DFT results

fully H-terminated Si0.5Ge0.5(100)-(2×1), every dimer atom bearing one H, relative to amorphous SiO2 carrying 4.1 OH per nm², initial uptake of tricarbonyl(trimethylenemethane)ruthenium with no inhibitor, 10 Pa precursor partial pressure by transition-state theory on rev-vdW-DF2//r²SCAN+rVV10 (no better than guessing on published processes) (remark: this method missed its lab check on sticking probabilities; first steps on ideal surfaces, not a film's selectivity; one patch of a glass that a learned potential made; the reference surface relaxed to a lower form; the slab has a lower form; this approach missed its lab check on selectivity; uptake on H-terminated SiGe is rough) -> log10(rate on H-terminated SiGe / rate on SiO2) at 150 °C -7.4